DFT results

an O vacancy near the interface of orthorhombic HfO2(100) on amorphous SiO2, 4.6 Å into the amorphous SiO2 from interface 2, at a site bonded to 2 Si by HISS (remark: one site in one model; a metastable level in HSE06; not converged with the cell's size; the same calculation in HSE06 missed its lab check) => ε(+2/+1) − E_VBM (orthorhombic HfO₂) 4.18 eV